DFT results

compound, case, functional, remark, result
gaseous WMe3⁺, cation of: trimethyltungsten, ωB97M-V//ωB97X-D3(BJ), a ground state's spin is unsure, ground-state spin multiplicity (2S + 1) 3
reaction Ti(N(CH3)2)2(Cp)* → Ti(N(CH3)2)2* + (Cp)* on Si-terminated C54-TiSi2(111), -, r2SCAN+rVV10//rev-vdW-DF2, this method puts whole depositions too far uphill; the surface itself rearranges, reaction energy for separately adsorbed reactants and products 0.54 eV
amorphous oxide with a metal composition of In:Ga:Zn = 5:1:6, "In atom (bonded to 5 O; 2.59 Å from the defect) at an O vacancy holding two H (charge +2; as one H on metal and a hydroxyl; the missing O was bonded to 3 In; nearest metals In at 2.0 Å, In at 2.3 Å, In at 2.6 Å, In at 2.9 Å and In at 3.3 Å)", r2SCAN meta-GGA, "such values missed their lab check, which had only other elements; a learned potential made the glass; the sign means little, as η is near 1", ¹¹⁵In C_Q 154 MHz; electric field gradient asymmetry parameter 0.96
hydrogenated amorphous SiCN with 39 atomic percent hydrogen (simulated as Si36N22C28H54), "one HCl molecule, lowest-energy site in one cell, centered 2.27 Å from the nearest atom of the pristine glass, shortest contact H–C 2.06 Å", r2SCAN on r2SCAN+rVV10 geometries, "not checked against measurements; the glass is a bond-switching model; for the intact gas, which may also react with the glass", "gas insertion energy E_ins (w.r.t. the free gas, negative for binding) -0.12 eV"
oxygen vacancy near the interface of (1-100)-oriented GaN with SiO2, "interface 2, depth 1.4 Å into a-SiO2, 2 silicon neighbors", r2SCAN meta-GGA, one site in one model; the same calculation in HSE06 missed its lab check, effective correlation energy U_eff at charge state +1 -0.53 eV
"AlCl3 on hydroxylated rutile SnO2(110) (4.7 terminal OH, 4.7 bridging OH per nm²)", "undissociated, 0.78 molecules/nm²", rev-vdW-DF2//r2SCAN+rVV10, "not checked against measurements; depends on the slab's thickness; counts from the monomer, though the vapour can be largely dimers; a bond of the surface opens", Ead (negative values indicate attraction to the surface) -1.93 eV
"decomposition SiF2I2* → SiFI2* + F* over Ni-terminated δ-Ni2Si(100), indexed with b < a < c", -, harmonic transition-state theory on optB88-vdW//rev-vdW-DF2, "the same calculation in rev-vdW-DF2 missed its lab check on barriers; the path may rise further; only an estimate, as no saddle converged; further bonds break past the saddle", "200 °C forward rate constant, log10(k/s⁻¹) 9.6; 300 °C forward rate constant, log10(k/s⁻¹) 10.0; 400 °C forward rate constant, log10(k/s⁻¹) 10.3; log10 of the site-normalized backward rate constant in s⁻¹ at unit coverages, 300 °C 4.2; base-10 logarithm of the reactive sticking coefficient at 300 °C 0.0"
amorphous Al2O3 on amorphous InGaZnO4, O atom (bonded to 2 Al at 1.70 to 1.77 Å with an angle of 133°; 2.2 Å from the defect's centre; 2.2 Å into the amorphous Al2O3 from the interface) at an O vacancy (charge 0; 0.4 Å into the amorphous Al2O3 from the interface) in a stack, HSE06 hybrid DFT, one small model of the interface; includes a wider rearrangement of the stack, ground-state IAO charge of O -0.92 e